[r2SCAN] C4 Fe1 Hg1 N4 S4 (I-4), neutral hydrogen interstitial (Hᵢ), relative to the pure elements, supercell of 28 atoms (remark: doubtful: it includes the strain energy of another functional's geometry): defect formation energy = 0.5 eV
[r2SCAN] Ge2 Se8 Si1 Sn1 (P-4), neutral interstitial tin (Snᵢ), relative to the pure elements, supercell of 48 atoms: defect formation energy = 0.9 eV
[r2SCAN] Si5 Sn3 (Pm), neutral silicon-site vacancy (V_Si) (site 2 of 5), simulation box of 32 atoms: mean outward shift of the defect site's first shell of neighbours = -0.573 Å, largest shift of a host atom = 2.045 Å
[r2SCAN+SOC] In3 Sc12 Ti1 (P4/mmm), magnesium on the indium site (Mg_In) (site 1 of 2), 1 of 6 replaced: substitution energy = 1.4 eV